Simulation summary

CsRbGeF6 (F-43m) by PBEsol -> calculated largest eigenvalue gap in the neighborhood of the Fermi level 5.941 eV, calculated energy gap between occupied and unoccupied states 5.941 eV
NiFeSb (R3m), Au substituting for Ni, 1 in 8 by PET-OMat-S (machine-learned potential) (remark: doubtful) -> substitution energy E_sub 1.0 eV